Calculated properties

Compound & Symmetry & Case & Functional & Calculated smallest direct gap [eV] & lab value \\
\hline
S1 Sb2 Te2 & C2/m, No. 12 & - & HSE06@PBE & 0.412 & - \\
Sb2 Se3 & Pnma, No. 62 & two-dimensional crystal, 1 monolayer & PBE+D2 & 0.860 & bulk Sb2 Se3 (orthorhombic, Pnma): smallest direct gap 1.17 eV (298 K) \\